amorphous Al2O3 surface bearing 7.2 OH groups per nm², reaction O-[C6H12BO2]* + MoO2Cl2 → O-MoO2Cl* + [C6H12BO2]Cl at a full inhibitor layer of pinacolborane (bound by HBpin + H* → BC6H12O2* + H2; 2.7 per nm²), 1.11 nm² cell by HSE06-D3(BJ)//r2SCAN+rVV10 (remark: not checked against measurements; an unconfirmed saddle; one patch of a glass that a learned potential made; the slab has a lower form) => apparent barrier (transition state vs. separated reactants) 0.18 eV, reaction barrier from the adsorbed state 0.90 eV
clean Ta(110), reaction Ru(EtCp)2 → C14H17Ru* + H* (by C-H scission; Ru(EtCp)2 = bis(ethylcyclopentadienyl)ruthenium), 1.23 nm² cell by rev-vdW-DF2//r2SCAN+rVV10 (remark: r2SCAN+rVV10 missed its lab check on barriers) => apparent barrier (transition state vs. separated reactants) -2.93 eV
Si0.5Ge0.5(100) with OH on the Si end and H on the Ge end of each dimer, placed on alternate sides of the row, reaction Ge-H* + Ru(tmm)(CO)3 → Ge-Ru(CO)3(tmm·H)* (Ru(tmm)(CO)3 = tricarbonyl(trimethylenemethane)ruthenium) at a full inhibitor layer of (dimethylamino)trimethylsilane (bound by SiMe3(NMe2) + H* → SiC3H9* + C2H7N; 3.3 per nm²), 1.22 nm² cell by rev-vdW-DF2//r2SCAN+rVV10 (remark: not checked against measurements; a structure isn't fully relaxed; from a constrained structure, not a true saddle; one random arrangement of the alloy) => apparent barrier (transition state vs. separated reactants) 4.29 eV, reaction barrier from the adsorbed state 4.70 eV, increase in TS energy caused by the inhibitor, relative to the uninhibited surface, each at its best site 3.26 eV
clean W(110), reaction MoF6 → MoF5* + F* at a full inhibitor layer of butanal (bound by butanal → C4H7O* + ½ H2; 4.0 per nm²), 1.48 nm² cell by optB88-vdW//r2SCAN+rVV10 (remark: not checked against measurements; from a constrained structure, not a true saddle; the top may be a constrained point on the way into the layer) => apparent barrier (transition state vs. separated reactants) -0.58 eV, increase in TS energy caused by the inhibitor, relative to the uninhibited surface, each at its best site 2.12 eV
clean Ru(0001), reaction Hf(MeCp)2Me2 → Hf(MeCp)2Me* + Me* (Hf(MeCp)2Me2 = dimethylbis(methylcyclopentadienyl)hafnium), 1.57 nm² cell by r2SCAN+rVV10 (remark: this method missed its lab check on barriers; a higher saddle may lie on the way; a lower path may exist) => apparent barrier (transition state vs. separated reactants) -2.63 eV
native oxide of Co metal (wurtzite CoO(0001) model, 5.7 bridging OH groups per nm²), reaction O-H* + Ru(tmm)(CO)3 → O-Ru(CO)3(tmm·H)* (Ru(tmm)(CO)3 = tricarbonyl(trimethylenemethane)ruthenium) at a full inhibitor layer of 3-hexyne (bound by hexyne + H* → C6H11*; 2.8 per nm²), 1.40 nm² cell by r2SCAN+rVV10 (remark: not checked against measurements; from a constrained structure, not a true saddle) => apparent barrier (transition state vs. separated reactants) 3.00 eV, reaction barrier from the adsorbed state 3.40 eV, increase in TS energy caused by the inhibitor, relative to the uninhibited surface, each at its best site 2.80 eV
amorphous HfO2 with 6.7 OH per nm², reaction O-H* + Hf(NMe2)4 → O-Hf(NMe2)3* + HNMe2 (Hf(NMe2)4 = tetrakis(dimethylamido)hafnium) at a full inhibitor layer of imidazole (bound by imidazole + OH* → C3H3N2* + H2O; 3.3 per nm²), less one molecule per cell,, 1.19 nm² cell by rev-vdW-DF2//r2SCAN+rVV10 (remark: not checked against measurements; from a constrained structure, not a true saddle; one patch of a glass that a learned potential made) => apparent barrier (transition state vs. separated reactants) -0.89 eV, reaction barrier from the adsorbed state 0.16 eV, increase in TS energy caused by the inhibitor, relative to the uninhibited surface, each at its best site 0.78 eV
bare (100) face of TiN, reaction [C6H6N]* + Cu(dmap)2 → dmap* + [C6H6N]Cu(dmap) (Cu(dmap)2 = bis(1-dimethylamino-2-propoxo)copper) at a full inhibitor layer of aniline (bound by aniline → C6H6N* + ½ H2; 4.5 per nm²), 1.78 nm² cell by rev-vdW-DF2//r2SCAN+rVV10 (remark: not checked against measurements; from a constrained structure, not a true saddle; its electronic state is in doubt) => apparent barrier (transition state vs. separated reactants) 4.94 eV, reaction barrier from the adsorbed state 5.60 eV
clean Cu(111), reaction [C2H4S2]H* + HfCl4 → [C2H4S2]HfCl3* + HCl at a full inhibitor layer of 1,2-ethanedithiol (bound by ethanedithiol → C2H5S2* + ½ H2; 6.1 per nm²), less one molecule per cell,, 1.48 nm² cell by r2SCAN+rVV10 (remark: not checked against measurements; from a constrained structure, not a true saddle; the products lie above the transition state; the reference layer relaxed to a lower form) => apparent barrier (transition state vs. separated reactants) -0.32 eV
bare WC(0001), ending in W, reaction HfCl4 → HfCl3* + Cl* at a full inhibitor layer of aniline (bound by aniline → C6H6N* + ½ H2; 3.4 per nm²), 0.88 nm² cell by rev-vdW-DF2//r2SCAN+rVV10 (remark: not checked against measurements; the inhibitors move aside, over an unknown barrier; the layer has a lower form) => apparent barrier (transition state vs. separated reactants) 0.33 eV, reaction barrier from the adsorbed state 1.13 eV, reaction energy from the separated reactants to the adsorbed products -1.81 eV
amorphous WO3 with 4.1 OH/nm² (model of the native oxide on W), reaction MoCl5 → MoCl4* + Cl* at a full inhibitor layer of ethanol (bound by EtOH + OH* → C2H5O* + H2O; 3.4 per nm²), 1.46 nm² cell by r2SCAN+rVV10 (remark: not checked against measurements; one patch of a glass that a learned potential made) => apparent barrier (transition state vs. separated reactants) -0.89 eV, reaction barrier from the adsorbed state 0.20 eV, increase in TS energy caused by the inhibitor, relative to the uninhibited surface, each at its best site -0.15 eV, reaction energy from the separated reactants to the adsorbed products -1.16 eV
amorphous SiO2 surface bearing 4.1 OH groups per nm², reaction O-[C5H10F3Si]* + MoCl5 → O-MoCl4* + [C5H10F3Si]Cl at a full inhibitor layer of (dimethylamino)dimethyl(3,3,3-trifluoropropyl)silane (bound by SiMe2(C2H4CF3)(NMe2) + H* → SiC5H10F3* + C2H7N; 2.1 per nm²), less one molecule per cell,, 1.45 nm² cell by rev-vdW-DF2//r2SCAN+rVV10 (remark: not checked against measurements; one patch of a glass that a learned potential made; the slab has a lower form) => apparent barrier (transition state vs. separated reactants) 1.49 eV, reaction barrier from the adsorbed state 2.20 eV, reaction energy from the separated reactants to the adsorbed products 0.38 eV, reaction energy between isolated reactants and isolated products 0.09 eV